Computed values

* V/1H-WSe2 free-standing monolayer with one Se2 double vacancy, both Se atoms of a column removed (one V atom): rev-vdW-DF2 on r2SCAN+rVV10 geometries (remark: the same calculation in r2SCAN+rVV10 missed its lab check) binding energy (at its deepest site, against the free atom, positive if bound) 3.81 eV, energy relative to the free atom (at the transition state for passing through) -2.09 eV, energy relative to an adatom on the pristine sheet (at its deepest site) -2.05 eV, energy relative to an adatom on the pristine sheet (at the transition state for passing through) -0.32 eV
* 5-layer stack of WSe2 in AbA CaC AbA BcB CbC stacking, site letters run upward through the stack, cations lowercase and anions uppercase: rev-vdW-DF2 with spin-orbit coupling (remark: not checked against measurements) conduction band minimum relative to the vacuum above (at 0.56 of the way from Γ to K) -4.182 eV, share of the conduction band minimum on layer 1 from the bottom 14 %, share of the conduction band minimum on layer 2 from the bottom 42 %, share of the conduction band minimum on layer 3 from the bottom 30 %, share of the conduction band minimum on layer 4 from the bottom 12 %, share of the conduction band minimum on layer 5 from the bottom 2 %
* an intermediate of the gas-phase oxidative addition Ni(CO)3 + H2 → NiH2(CO)3, singlet, with both the old and the new bonds: r2SCAN-D4//ωB97X-D3(BJ) (ωB97X-V for some structures) (remark: not checked against measurements) enthalpy at 298 K relative to the separated reactants -31.7 kJ/mol
* the reaction CH3C(CH2)(CH3)NH2* → CH3C(CH)(CH3)NH2* + H* on Rh(111): rev-vdW-DF2 (remark: this method missed its lab check) activation barrier from the adsorbed reactant 0.33 eV
* polar orthorhombic (Pca21) ZrO2 with Sc on 6.25% of the cation sites and compensating vacancies on 1.56% of the O sites, single-domain (111) epitaxial film at +3% in-plane biaxial strain, single Zr30Sc2O63 SQS, 1 ∥ long axis, 3 ∥ polarization defined relative to the fluorite phase: DFT-LDA (remark: not checked against measurements) elastic constant C11 287 GPa, elastic constant C22 365 GPa, elastic constant C33 375 GPa, elastic constant C23 112 GPa, elastic constant C13 86 GPa, elastic constant C12 108 GPa
* 2H-MoS2, substitutional P impurity at the Mo site: r2SCAN+rVV10 with HSE06 band edges (remark: this method missed its lab check) highest stable charge 0.00 e, lowest stable charge -1 e
* the gas-phase reaction PtF3 → PtF2 + F: a collision-limit estimate on CCSD(T)//PBE0-D3(BJ) (remark: not checked against measurements; spin-orbit coupling is treated only roughly) log10 of an upper bound on the high-pressure rate constant in s⁻¹ (200 °C) -7.5, log10 of an upper bound on the high-pressure rate constant in s⁻¹ (300 °C) -3.5, log10 of an upper bound on the high-pressure rate constant in s⁻¹ (400 °C) -0.7
* MoNF3* + H* → MoNF2* + HF* on the Mo/N-terminated β-Mo2N(001) surface: harmonic transition-state theory on optB88-vdW//rev-vdW-DF2 (remark: the same calculation in rev-vdW-DF2 missed its lab check on barriers) log10 of the forward rate constant in s⁻¹ (200 °C, per site at unit coverages) -10.4, log10 of the forward rate constant in s⁻¹ (300 °C, per site at unit coverages) -6.2, log10 of the forward rate constant in s⁻¹ (400 °C, per site at unit coverages) -3.2, log10 of the backward rate constant in s⁻¹ (300 °C, per site at unit coverages) 10.4
* h-BN (monolayer, freestanding) with C_B and an adjacent H adatom: rev-vdW-DF2 (remark: the electrons may not be bound; the conduction band edge is a weakly bound state; such values missed their lab check) transition level below conduction band (0/-1) -0.99 eV
* transition state of the gas-phase reaction RuO4 + SiH3OH → RuO3(OSiH3)(OH), singlet path; second reactant: a molecular model of a lone silanol, in its smallest model; surface modeled: silica: ωB97X-D3(BJ) magnitude of the imaginary frequency 1030 cm-1, total Hirshfeld charge on the first reactant's atoms 0.15 e
* a-InGaZnO (In:Ga:Zn = 1:4:1), Ga atom (neighbours O at 1.90, 1.94, 1.99 and 2.03 Å; nearest metal In at 3.03 Å; 1.85 Å from the defect) with the most spin in its sphere at an O vacancy (charge +1; the missing O was bonded to 2 Ga; nearest metals Ga at 1.9 Å, Ga at 2.4 Å, Zn at 2.7 Å, Ga at 2.9 Å and Zn at 3.0 Å): HSE06 on r2SCAN geometries (remark: not checked against measurements; a learned potential made the glass; this method's Ga and In couplings were 30 to 70% too small in two measured radicals; the isotropic part lacks core polarization; this form is never the stable one in HSE06) isotropic ⁶⁹Ga hyperfine coupling 2478 MHz, principal ⁶⁹Ga hyperfine value (smallest in size) 2418 MHz, principal ⁶⁹Ga hyperfine value (middle in size) 2419 MHz, principal ⁶⁹Ga hyperfine value (largest in size) 2597 MHz
* tetragonal rutile SnO2, diffusion of interstitial Mn, path: the lowest for long-range travel along one line, charge +3: HSE06 hybrid DFT (remark: the supercell may bias an open shell's anisotropy; not checked against measurements) lowest principal value of the saddle's elastic dipole less the ground state's orientation average (positive if it expands the crystal) 0.7 eV, middle principal value of the saddle's elastic dipole less the ground state's orientation average (positive if it expands the crystal) 2.8 eV, highest principal value of the saddle's elastic dipole less the ground state's orientation average (positive if it expands the crystal) 2.8 eV
* the aqueous cleavage of the Si-Si bond of Si(SiH3)F2-SiH3 (a cluster model of silicon) by F⁻ with NH4⁺, 3 further explicit waters, etchant at 1 mol/L, its parts already together, an alternative to the lowest path found, associative path: r2SCAN-D4/SMD//B3LYP-D4 (remark: this method missed its lab check; rough, as a constrained structure stands in for a saddle) Gibbs energy barrier at 25 °C (largest rise from the reactants or any minimum reached first) 65.4 kJ/mol
* free pair of neutral chlorine and titanium atoms, energies in the center-of-mass system, collision at zero impact parameter, lowest state found: scalar-relativistic MP2 (remark: not checked against measurements) distance of closest approach (at 10 eV) 1.419 Å, distance of closest approach (at 30 eV) 1.209 Å, distance of closest approach (at 100 eV) 0.930 Å, distance of closest approach (at 300 eV) 0.708 Å, distance of closest approach (at 1000 eV) 0.4657 Å, distance of closest approach (at 3000 eV) 0.3046 Å
* SiI2OCH(CH3)2* → CH3CH(CH3)O* + SiI2* on the Si-terminated C49-TiSi2(021) surface (a < c < b): harmonic transition-state theory on RPBE//rev-vdW-DF2 log10 of the forward rate constant in s⁻¹ (200 °C) 6.7, log10 of the forward rate constant in s⁻¹ (300 °C) 7.7, log10 of the forward rate constant in s⁻¹ (400 °C) 8.5
* gaseous AlH2(PMe3), name: dihydrido(trimethylphosphine)aluminium: ωB97M-V//ωB97X-D3(BJ) (remark: not checked against measurements) adiabatic electron affinity 0.61 eV